N on O's site next to a vacancy of Al in θ-Al2O3 in C2/m (charge 0, spin 1, on the Al site with 4 O at a mean 1.77 Å and the O site with 3 Al at a mean 1.83 Å, about Cs symmetry, nucleus: N with 1 O at 1.27 Å and 1 Al at 2.30 Å, part of the defect and with the most spin) was studied in r2SCAN on HSE06 geometries, where its ¹⁴N quadrupole coupling constant e²qQ/h equals 2.45 MHz and its atomic spin population (Voronoi partitioning) equals 1.382 electrons.
Within DD-r2SCAN, the V_{N}–P_{N} complex in gallium nitride (spin-polarized, total moment 1 μB at charge state +2 and 0 μB at charge state +1) (remark: one charge is never the lowest (negative U)) is found to have a configuration coordinate displacement ΔQ for the +2/+1 transition of 3.34 amu^½ Å and a ΔR_max between charge states +2 and +1 of 0.24 Å.
a normal Si–N bond near the interface of Si3N4 with the polar faces of Al0.25Ga0.75N (1.1 Å into the amorphous Si3N4 from interface 2, the N face, (000-1), of Al0.25Ga0.75N against Si3N4, total charge 0, reaction: among the atoms of Si-N + a free H atom, a step that forms N-H) was studied in r2SCAN (remark: one path at one site in one model; an end point may not be fully relaxed; the start is hardly a minimum; not checked against measurements), where its energy of the initial state relative to the neutral site alone and an isolated H atom equals -0.38 eV.
tetragonal P42/nmc HfO2 with Mg and Ta substituting 6.25% and 12.5% of the cations, respectively (0 GPa, Hf26Ta4Mg2O64 quasirandom supercell, single configuration) was studied in HSE06 on r2SCAN+rVV10 geometries (remark: not checked against measurements; the tetragonal cell is distorted, and is tetragonal only on average), where its calculated energy band gap (counting any defect levels) equals 5.13 eV.
Within r2SCAN on HSE06 geometries, the Zn_{Al}–Zn_{Al} complex in aluminum nitride (net charge 0, S = 1 spin state, roughly Cs-symmetric) (remark: sensitive to the k-mesh) is found to have a total spin population on the Al atoms of 0.01 electrons, a total spin population on the N atoms of 1.87 electrons and a total spin population on the Zn atoms of 0.12 electrons.
Within harmonic transition-state theory on rev-vdW-DF2, H2O2(ads) → OOH(ads) + H(ads) on Mo(110) at an O precoverage of 10.7 nm⁻² (lateral cell area: 1.12 nm²) (remark: this method missed its lab check on clean surfaces' barriers; the layer rearranges into a lower form than its reference; a bond is so stretched that an adsorbate may be little more than its pieces; a pose with a barely broken bond is lower; includes a transfer of charge that depends on the cell, and is probably overstated; an adsorbed state may be short-lived; the layer has a lower arrangement that the search missed; only an estimate, as no saddle converged) is found to have a common logarithm of the rate constant of the back reaction in s⁻¹ per site, at 300 °C and unit coverages of -5.4.
wurtzite GaN doped with 8.33% In on the cation sites (film orientation (0001), biaxial strain 0%, one Ga44In4N48 SQS, switching path: uniform, via layered hexagonal) was studied in r2SCAN+rVV10, where its mean anion–cation relative displacement equals 1.283 Å and its average dynamical charge per anion along the switching path equals -2.97 e.
Within PBE0-D3(BJ)/SMD//B3LYP-D4, Ga-P bond breaking by H3PO4(aq) in GaP modeled as a Ga(OH)2(H2O)-PH2 cluster (extra explicit waters: 4, etchant: 1 M, path: new group binds to the metal first) (remark: this method missed its lab check; in ωB97M-V/SMD it lies below a neighboring minimum, so is no barrier from that side; includes the metal's uptake of water; the metal may hold too few waters) is found to have a Gibbs free energy of TS3 (Ga-P bond cleavage) relative to the separated reactants at 25 °C of -17.8 kJ mol⁻¹.
Within r2SCAN ΔSCF on r2SCAN+rVV10 geometries, an F atom (in C4HF6; bonded to C, and to Hf of the surface) of reacted hexafluorobutadiene (turned into C4HF6 (with H from the slab, on Hf and O)) on monoclinic HfO2(001) hydroxylated to 7.6 bridged OH groups/nm² (θ = 0.95 nm⁻²) (remark: its lab check passed, but had no case like this; other products may be lower) is found to have a F 1s binding energy (referenced to the vacuum level of the adsorbate-free surface, calibrated to one measured line) of 692.05 eV.
An ordered monolayer of the sulfonic acid C18H38O3S (R-SO3H → RSO3* + ½ H2, R = octadecyl) on bare Ta(110) was studied in rev-vdW-DF2 (remark: not checked against measurements; a small difference, which magnifies errors), where its energy change per molecule added on taking the packing density from 3.72 to 4.35 per nm² (negative if energy is released) equals -3.7 eV and its energy change per molecule added on taking the packing density from 4.35 to 5.21 per nm² (negative if energy is released) equals -3.6 eV.
Within LDA on r2SCAN+rVV10 geometries, the short-circuited Ir/o-Hf0.5Zr0.5O2/Ir heterostructure (polar Pca2_1 phase, all layers (111)-oriented) (6 cation planes thick, ordered alloy, fcc Ir strained to fit the film, abrupt single-domain model, polarization counted from cubic fluorite, with 1/2 O removed and 1/2 F added for each outermost cation at its top interface, polarized away from the top interface) (remark: the same calculation in HSE06 missed its lab check) is found to have an electron barrier height for polarization directed away from the interface of 1.49 eV, a Schottky barrier for electrons Φ_Bn (P toward the contact) of 1.88 eV, a hole Schottky barrier height with polarization pointing away from the interface of 2.46 eV and a hole barrier Φ_h at the interface with positive bound polarization charge of 2.07 eV.
Within ωB97M(2) with measured sublimation enthalpies and rev-vdW-DF2's formation energy of the solid, the reaction Ti(C6H6)2(g) + 2 SiH2I2(g) → TiSi2(s) + C6H6(g) + 3 C2H2(g) + 2 H2(g) + 4 I(g) (remark: the same calculation in ωB97M-V missed its lab check) is found to have a ΔH(298 K) of reaction of 11.44 eV.
Within r2SCAN, (111) cleavage through a layer of substitutional S on Ir sites in iridium in No. 225 (3.91 S atoms/nm² (1 per 4 primitive surface cells), charge-neutral supercell, cleaved between atomic layers 2.22 Å apart) (remark: not checked against measurements) is found to have a rigid ΔW_sep per S atom (doped minus pure crystal) of -1.65 eV, a peak tensile stress in unrelaxed cleavage of 32.8 GPa and a relative change in cohesive strength (peak traction) vs. the pure crystal of -22.7 %.
Within r2SCAN-D4//ωB97X-D3(BJ), the gas-phase ligand exchange MoH2(EtCp)2 + AlCl3 → MoH(EtCp)2Cl + AlHCl2 (remark: not checked against measurements) is found to have a molar reaction enthalpy Δ_rH at T = 298 K of 81.7 kJ mol⁻¹.
Within HSE06 on r2SCAN geometries, ZnO (space group P63mc) doped with 2.6×10²¹ cm⁻³ P (6.25% of the Zn sublattice) (periodic charge-neutral dopants, lattice of the undoped crystal from r2SCAN, site point group m, no spin-orbit coupling) (remark: not checked against measurements; the Fermi level is uncertain) is found to have a height of the Fermi level above the conduction band bottom of 1.371 eV.
Within HSE06 on r2SCAN+rVV10 geometries, HfO2:La (Pca2₁, 6.25% cation-site substitution, 1.56% of O sites vacant for charge balance) (coherent with the (111) plane of the polar phase at +1% biaxial strain, in its own most stable orientation, one SQS supercell (Hf30La2O63)) (remark: not checked against measurements) is found to have a ΔE vs. polar Pca21 film of 0.0 meV per formula unit.